[r2SCAN] MnCrN2 (space group P63/mmc): logarithmic derivative of the magnetic moment with respect to volume = 1.47, modulus of hydrostatic compression = 204 GPa
[r2SCAN] Y3Sc5 (space group Pmm2): logarithmic derivative of the magnetic moment with respect to volume = 0.52, modulus of hydrostatic compression = 48.3 GPa
[r2SCAN] Mn2DySi2 (space group I4/mmm) (remark: 4f moments left out): logarithmic derivative of the magnetic moment with respect to volume = 1.00, modulus of hydrostatic compression = 130 GPa
[r2SCAN] AuMn2Hf3 (space group P4/mmm): logarithmic derivative of the magnetic moment with respect to volume = 1.82, modulus of hydrostatic compression = 87.8 GPa